Calculations on an H atom (neighbours Zn at 1.72 Å (which has 4 O), Zn at 1.87 Å (3 O); nearest O at 2.65 and 2.66 Å) at an O vacancy with one H 2.9 Å away (charge -1; as H on metal; the missing O was bonded to 4 Zn; the metals nearest to the vacant site are Zn at 1.5 Å, Zn at 1.6 Å, Zn at 1.8 Å, Zn at 2.3 Å and Zn at 3.2 Å) in amorphous In-Zn oxide (In:Zn = 1:2) with LAK on r²SCAN geometries (remark: such values missed their lab check, which had only other elements; a learned potential made the glass; it may ionize in a larger cell; metals trap two of the electrons, and in HSE06 such forms are almost never as stable as charge +1) yield a nuclear quadrupole coupling constant C_Q of ²H of 0.044 MHz and an EFG asymmetry parameter η of 0.34.
With LAK on r²SCAN geometries, we obtain for an H atom (neighbours Ga at 1.60 Å (which has 3 O), Zn at 1.82 Å (3 O); nearest O at 2.54 and 2.64 Å) at an O vacancy with one H 2.2 Å away (charge -1; as H on metal; the missing O was bonded to 3 Ga; the metals nearest to the vacant site are Ga at 1.6 Å, Ga at 1.6 Å, Ga at 2.5 Å, Ga at 3.2 Å and Ga at 3.3 Å) in a-InGaZnO (In:Ga:Zn = 1:3:2) (remark: such values missed their lab check, which had only other elements; a learned potential made the glass; metals trap two of the electrons, and in HSE06 such forms are almost never as stable as charge +1) a nuclear quadrupole coupling constant C_Q of ²H of 0.074 MHz and an EFG asymmetry parameter η of 0.32.
Calculations on an H atom (neighbours Ga at 1.62 Å (which has 3 O), Ga at 1.92 Å (4 O); nearest O at 2.61 and 2.64 Å) at an O vacancy holding two H (charge +2; as one H on metal and a hydroxyl; the missing O was bonded to 3 Ga; nearest metals Ga at 1.7 Å, Ga at 2.1 Å, Ga at 2.9 Å, Ga at 3.3 Å and Ga at 3.4 Å) in Ga2O3 in the amorphous state with HSE06 on r²SCAN geometries (remark: such values missed their lab check, which had only other elements; a learned potential made the glass) yield a nuclear quadrupole coupling constant C_Q of ²H of 0.069 MHz and an EFG asymmetry parameter η of 0.35.
Calculations on an H atom (neighbours In at 1.73 Å (which has 5 O), Zn at 1.73 Å (3 O); nearest O at 2.23 and 2.53 Å) at an O vacancy with one H 3.4 Å away (charge -1; as H on metal; the missing O was bonded to 3 In and 1 Zn; the metals nearest to the vacant site are In at 1.7 Å, Zn at 2.0 Å, Zn at 2.2 Å, Zn at 2.7 Å and Zn at 3.0 Å) in amorphous In-Zn-O with In:Zn = 1:3 with HSE06 on r²SCAN geometries (remark: such values missed their lab check, which had only other elements; a learned potential made the glass; it may ionize in a larger cell; metals trap two of the electrons, and in HSE06 such forms are almost never as stable as charge +1) yield a nuclear quadrupole coupling constant C_Q of ²H of 0.084 MHz and an EFG asymmetry parameter η of 0.20.
Calculations on an H atom (neighbours Ga at 1.73 Å (which has 4 O), Zn at 1.82 Å (3 O); nearest O at 2.55 and 2.92 Å) at an O vacancy holding one H (charge +1; as H on metal; the missing O was bonded to 2 Ga and 1 Zn; nearest metals Zn at 1.9 Å, Ga at 2.0 Å, Ga at 2.4 Å, Zn at 3.2 Å and Ga at 3.3 Å) in amorphous Ga-Zn oxide (Ga:Zn = 1:2) with HSE06 on r²SCAN geometries (remark: such values missed their lab check, which had only other elements; a learned potential made the glass; the sign means little, as η is near 1) yield a nuclear quadrupole coupling constant C_Q of ²H of 0.038 MHz and an EFG asymmetry parameter η of 0.99.
With LAK on r²SCAN geometries, we obtain for an H atom (neighbours Ga at 1.58 Å (which has 3 O), Ga at 2.12 Å (4 O); nearest O at 2.67 and 2.78 Å) at interstitial H (charge -1; as H on metal; nearest metals Ga at 1.6 Å, Ga at 2.1 Å, In at 3.1 Å, Ga at 3.3 Å and Ga at 3.4 Å) in a-InGaZnO (In:Ga:Zn = 1:4:1) (remark: such values missed their lab check, which had only other elements; a learned potential made the glass; usually not the lowest form at this charge; includes a lasting rearrangement of the glass) a nuclear quadrupole coupling constant C_Q of ²H of 0.075 MHz and an EFG asymmetry parameter η of 0.14.
With HSE06 on r²SCAN geometries, we obtain for an H atom (neighbours Zn at 1.66 Å (which has 3 O), Zn at 1.74 Å (3 O); nearest O at 2.64 and 2.93 Å) at an O vacancy holding two H (charge +2; as one H on metal and a hydroxyl; the missing O was bonded to 1 In and 2 Zn; nearest metals Zn at 1.9 Å, Zn at 2.0 Å, In at 2.2 Å, Zn at 2.7 Å and Zn at 3.1 Å) in amorphous In-Ga-Zn oxide (In:Ga:Zn = 5:1:6) (remark: such values missed their lab check, which had only other elements; a learned potential made the glass) a nuclear quadrupole coupling constant C_Q of ²H of 0.070 MHz and an EFG asymmetry parameter η of 0.30.
Calculations on an H atom (neighbours Zn at 1.70 Å (which has 3 O), In at 1.94 Å (6 O); nearest O at 2.61 and 2.73 Å) at an O vacancy holding one H (charge +1; as H on metal; the missing O was bonded to 2 In and 2 Zn; nearest metals In at 1.9 Å, Zn at 2.0 Å, Zn at 2.4 Å, In at 2.6 Å and Ga at 3.5 Å) in a-InGaZnO (In:Ga:Zn = 5:1:3) with r2SCAN meta-GGA (remark: such values missed their lab check, which had only other elements; a learned potential made the glass) yield a nuclear quadrupole coupling constant C_Q of ²H of 0.063 MHz and an EFG asymmetry parameter η of 0.10.
Calculations on an H atom (neighbours Ga at 1.54 Å (which has 3 O); nearest O at 2.38 and 2.45 Å) at interstitial H (charge -1; as H on metal; nearest metals Ga at 1.5 Å, In at 2.5 Å, Ga at 2.8 Å, Ga at 2.9 Å and Ga at 3.2 Å) in amorphous In-Ga-O with In:Ga = 1:5 with LAK on r²SCAN geometries (remark: such values missed their lab check, which had only other elements; a learned potential made the glass; usually not the lowest form at this charge) yield a nuclear quadrupole coupling constant C_Q of ²H of 0.083 MHz and an EFG asymmetry parameter η of 0.13.
With r2SCAN meta-GGA, we obtain for an H atom (of a hydroxyl; nearest O at 0.975 and 2.15 Å; its O has Ga at 1.89 Å (which has 4 O), In at 2.23 Å (6 O)) at interstitial H (charge +1; as a hydroxyl; nearest metals Ga at 2.5 Å, In at 2.7 Å, In at 3.0 Å, Zn at 3.0 Å and Ga at 3.1 Å) in a-InGaZnO (In:Ga:Zn = 1:2:1) (remark: such values missed their lab check, which had only other elements; a learned potential made the glass) a nuclear quadrupole coupling constant C_Q of ²H of 0.267 MHz and an EFG asymmetry parameter η of 0.08.
Calculations on an H atom (of a hydroxyl; nearest O at 1.015 and 1.53 Å; its O has Ga at 1.86 Å (which has 5 O), In at 2.11 Å (6 O)) at interstitial H (charge +1; as a hydroxyl; nearest metals Ga at 2.3 Å, In at 2.7 Å, In at 2.7 Å, In at 2.9 Å and In at 2.9 Å) in a-InGaZnO (In:Ga:Zn = 3:1:2) with HSE06 on r²SCAN geometries (remark: such values missed their lab check, which had only other elements; a learned potential made the glass; includes a lasting rearrangement of the glass) yield a nuclear quadrupole coupling constant C_Q of ²H of 0.158 MHz and an EFG asymmetry parameter η of 0.14.
With r2SCAN meta-GGA, we obtain for an H atom (neighbours Ga at 1.59 Å (which has 4 O); nearest O at 2.41 and 2.52 Å; H at 2.29 Å) at an O vacancy holding two H (charge 0; as two H on metals; the missing O was bonded to 3 Ga; nearest metals Ga at 1.9 Å, Ga at 2.3 Å, Ga at 2.4 Å, Ga at 2.9 Å and Ga at 3.0 Å) in amorphous In-Ga oxide (In:Ga = 1:2) (remark: such values missed their lab check, which had only other elements; a learned potential made the glass) a nuclear quadrupole coupling constant C_Q of ²H of 0.062 MHz and an EFG asymmetry parameter η of 0.26.
With r2SCAN meta-GGA, we obtain for an H atom (of a hydroxyl; nearest O at 0.984 and 2.70 Å; its O has Zn at 2.04 Å (which has 5 O), Zn at 2.06 Å (4 O), In at 2.21 Å (5 O); H at 1.61 Å) at two interstitial H from a split H2 (charge 0; as one H on metal and a hydroxyl; the metals nearest to either H are Zn at 1.7 Å, In at 2.1 Å, Zn at 2.5 Å, Zn at 2.5 Å and In at 2.7 Å) in a-InGaZnO4 (cooling rate 270 K/ps) (remark: such values missed their lab check, which had only other elements; a learned potential made the glass) a nuclear quadrupole coupling constant C_Q of ²H of 0.243 MHz and an EFG asymmetry parameter η of 0.04.
Calculations on an H atom (of a hydroxyl; nearest O at 0.977 and 1.96 Å; its O has Zn at 1.98 Å (which has 3 O), Zn at 2.00 Å (4 O)) at interstitial H (charge -1; as a hydroxyl; nearest metals Zn at 2.2 Å, Zn at 2.5 Å, Ga at 2.5 Å, Ga at 2.7 Å and Ga at 2.7 Å) in amorphous Ga-Zn oxide (Ga:Zn = 2:1) with LAK on r²SCAN geometries (remark: such values missed their lab check, which had only other elements; a learned potential made the glass; the structure isn't a minimum in HSE06; metals trap two of the electrons; includes a lasting rearrangement of the glass) yield a nuclear quadrupole coupling constant C_Q of ²H of 0.255 MHz and an EFG asymmetry parameter η of 0.06.
Calculations on an H atom (of a hydroxyl; nearest O at 0.974 and 2.27 Å; its O has In at 2.14 Å (which has 6 O), In at 2.20 Å (5 O), In at 2.39 Å (6 O)) at an O vacancy holding two H (charge +2; as one H on metal and a hydroxyl; the missing O was bonded to 2 In and 1 Ga; nearest metals Ga at 1.8 Å, In at 2.0 Å, In at 2.3 Å, In at 3.2 Å and In at 3.5 Å) in a-InGaZnO (In:Ga:Zn = 10:1:1) with HSE06 on r²SCAN geometries (remark: such values missed their lab check, which had only other elements; a learned potential made the glass) yield a nuclear quadrupole coupling constant C_Q of ²H of 0.272 MHz and an EFG asymmetry parameter η of 0.04.
Calculations on an H atom (neighbours Ga at 1.64 Å (which has 4 O), In at 2.09 Å (5 O); nearest O at 2.48 and 2.54 Å) at an O vacancy with one H 3.3 Å away (charge -1; as H on metal; the missing O was bonded to 1 In and 2 Ga; the metals nearest to the vacant site are In at 1.5 Å, Ga at 1.7 Å, Ga at 2.7 Å, Ga at 3.5 Å and In at 3.7 Å) in amorphous In-Ga oxide (In:Ga = 1:1) with HSE06 on r²SCAN geometries (remark: such values missed their lab check, which had only other elements; a learned potential made the glass; metals trap two of the electrons, and in HSE06 such forms are almost never as stable as charge +1) yield a nuclear quadrupole coupling constant C_Q of ²H of 0.070 MHz and an EFG asymmetry parameter η of 0.17.
With r2SCAN meta-GGA, we obtain for an H atom (neighbours Zn at 1.68 Å (which has 3 O), Zn at 1.82 Å (3 O), In at 2.25 Å (5 O); nearest O at 2.55 and 2.75 Å) at an O vacancy holding one H (charge +1; as H on metal; the missing O was bonded to 2 In and 2 Zn; nearest metals Zn at 1.9 Å, Zn at 1.9 Å, In at 2.1 Å, In at 2.5 Å and Zn at 3.7 Å) in a-InGaZnO (In:Ga:Zn = 3:1:1) (remark: such values missed their lab check, which had only other elements; a learned potential made the glass) a nuclear quadrupole coupling constant C_Q of ²H of 0.050 MHz and an EFG asymmetry parameter η of 0.67.
Calculations on an H atom (neighbours Ga at 1.65 Å (which has 3 O), Zn at 1.96 Å (3 O); nearest O at 2.80 and 2.90 Å) at an O vacancy holding two H (charge +2; as one H on metal and a hydroxyl; the missing O was bonded to 1 Ga and 2 Zn; nearest metals Ga at 1.9 Å, Zn at 2.0 Å, Zn at 2.5 Å, Ga at 3.3 Å and Zn at 3.4 Å) in a-InGaZnO (In:Ga:Zn = 1:1:2) with HSE06 on r²SCAN geometries (remark: such values missed their lab check, which had only other elements; a learned potential made the glass) yield a nuclear quadrupole coupling constant C_Q of ²H of 0.063 MHz and an EFG asymmetry parameter η of 0.15.
With HSE06 on r²SCAN geometries, we obtain for an H atom (of a hydroxyl; nearest O at 0.970 and 2.22 Å; its O has Zn at 2.05 Å (which has 4 O), In at 2.20 Å (6 O), In at 2.50 Å (6 O)) at interstitial H (charge +1; as a hydroxyl; nearest metals Zn at 2.4 Å, In at 2.5 Å, Zn at 2.7 Å, In at 2.7 Å and Ga at 3.0 Å) in a-InGaZnO (In:Ga:Zn = 2:1:3) (remark: such values missed their lab check, which had only other elements; a learned potential made the glass; includes a lasting rearrangement of the glass) a nuclear quadrupole coupling constant C_Q of ²H of 0.290 MHz and an EFG asymmetry parameter η of 0.02.
Calculations on an H atom (of a hydroxyl; nearest O at 1.028 and 1.46 Å; its O has Ga at 1.87 Å (which has 4 O), In at 2.18 Å (6 O)) at interstitial H (charge +1; as a hydroxyl; nearest metals Ga at 2.3 Å, Zn at 2.5 Å, Ga at 2.7 Å, In at 2.7 Å and Ga at 3.0 Å) in a-InGaZnO (In:Ga:Zn = 3:2:1) with r2SCAN meta-GGA (remark: such values missed their lab check, which had only other elements; a learned potential made the glass) yield a nuclear quadrupole coupling constant C_Q of ²H of 0.137 MHz and an EFG asymmetry parameter η of 0.15.
With HSE06 on r²SCAN geometries, we obtain for an H atom (neighbours Ga at 1.60 Å (which has 4 O), Zn at 2.05 Å (5 O); nearest O at 2.47 and 2.59 Å) at interstitial H (charge -1; as H on metal; nearest metals Ga at 1.6 Å, Zn at 2.0 Å, Ga at 3.1 Å, Zn at 3.1 Å and Zn at 3.2 Å) in amorphous Ga-Zn-O with Ga:Zn = 5:1 (remark: such values missed their lab check, which had only other elements; a learned potential made the glass; usually not the lowest form at this charge; includes a lasting rearrangement of the glass) a nuclear quadrupole coupling constant C_Q of ²H of 0.073 MHz and an EFG asymmetry parameter η of 0.15.
Calculations on an H atom (neighbours Ga at 1.69 Å (which has 4 O), In at 2.30 Å (5 O), In at 2.32 Å (5 O); nearest O at 2.66 and 2.72 Å) at an O vacancy holding one H (charge +1; as H on metal; the missing O was bonded to 3 In and 1 Ga; nearest metals Ga at 1.8 Å, In at 2.2 Å, In at 2.3 Å, In at 2.8 Å and Ga at 3.4 Å) in amorphous In-Ga oxide (In:Ga = 3:1) with r2SCAN meta-GGA (remark: such values missed their lab check, which had only other elements; a learned potential made the glass) yield a nuclear quadrupole coupling constant C_Q of ²H of 0.050 MHz and an EFG asymmetry parameter η of 0.31.
Calculations on an H atom (neighbours Zn at 1.67 Å (which has 3 O), Ga at 1.92 Å (4 O), Zn at 2.11 Å (4 O); nearest O at 2.25 and 2.41 Å) at interstitial H (charge -1; as H on metal; nearest metals Zn at 1.7 Å, Ga at 1.9 Å, Zn at 2.1 Å, Ga at 2.4 Å and Zn at 2.9 Å) in a-InGaZnO (In:Ga:Zn = 1:3:6) with r2SCAN meta-GGA (remark: such values missed their lab check, which had only other elements; a learned potential made the glass; usually not the lowest form at this charge) yield a nuclear quadrupole coupling constant C_Q of ²H of 0.058 MHz and an EFG asymmetry parameter η of 0.27.
Calculations on an H atom (neighbours Ga at 1.75 Å (which has 4 O), In at 1.77 Å (4 O); nearest O at 2.40 and 2.52 Å) at interstitial H (charge -1; as H on metal; nearest metals Ga at 1.7 Å, In at 1.8 Å, Zn at 3.0 Å, In at 3.0 Å and Zn at 3.1 Å) in a-InGaZnO (In:Ga:Zn = 2:1:2) with r2SCAN meta-GGA (remark: such values missed their lab check, which had only other elements; a learned potential made the glass; usually not the lowest form at this charge; includes a lasting rearrangement of the glass) yield a nuclear quadrupole coupling constant C_Q of ²H of 0.085 MHz and an EFG asymmetry parameter η of 0.14.